{"compound": "cubic BaZrO3", "system": "-1% (110) biaxial strain", "method": "AM05", "energy relative to the unstrained structure [meV/atom]": 3.078, "mean in-plane normal stress in the tension-positive convention [GPa]": -3.271}
{"compound": "GaAlSbBi", "space_group": "P3m1", "method": "WC", "lowest zone-center optical phonon frequency (negative if imaginary) [1/cm]": 30.99}
{"compound": "GaB5N6", "space_group": "P-62m, No. 189", "system": "biaxially strained by -2.4% in the (11-20) plane, cell otherwise fixed", "method": "SCAN", "hole eff. mass (directional harmonic avg.) [m₀]": 0.959}
{"compound": "CoNi3Si4", "space_group": "R3, No. 146", "system": "+1% strain applied along the [0001] axis", "method": "PBEsol", "atomic volume [Å³/atom]": 11.0}
{"compound": "ZrRu3C", "space_group": "Pm-3m, No. 221", "system": "applied [001]–[110] shear of +4.5%", "method": "SCAN", "calculated bandgap [eV]": 0.00}
{"compound": "TlNiSnO4", "space_group": "P-3m1, No. 164", "method": "PBE+U", "maximum local spin moment [μB]": 1.790}
{"compound": "cubic perovskite LaAlO3", "system": "+1.5% (001) biaxial strain", "method": "BLYP+D4", "lowest zone-center optical phonon frequency (negative if imaginary) [1/cm]": 127.9}
{"compound": "PbGeSSe", "space_group": "Pmc21, No. 26", "system": "-1.5% (010) biaxial strain", "method": "PW91", "hole eff. mass (directional harmonic avg.) [m₀]": 1.579}
{"compound": "fluorite-type CoSi2", "space_group": "Fm-3m, No. 225", "system": "+3% (001) biaxial strain", "method": "r2SCAN", "mean density of states in a window of roughly ±0.2 eV centred on E_F [states/eV per atom]": 0.338, "average electron speed at the Fermi level [10⁵ m/s]": 7.531}
{"compound": "CuZnAsF", "space_group": "P3m1, No. 156", "system": "pressure: 6 GPa", "method": "PBEsol", "unit cell dimension a [angstrom]": 3.778, "c-axis length [angstrom]": 5.008, "mass density [g cm⁻³]": 5.979, "average nearest-neighbor distance ⟨d_NN⟩ [angstrom]": 2.196, "average distance from the Cu site to its 5 nearest neighbors [angstrom]": 2.358}
{"compound": "LiAgF2", "space_group": "I-42d, No. 122", "method": "HSE06@PBE", "calculated bandgap [eV]": 3.17}
{"compound": "GaAl2BP4", "space_group": "Pm, No. 6", "method": "PBE", "mean radius of the first coordination shell around the phosphorus site [angstrom]": 2.253}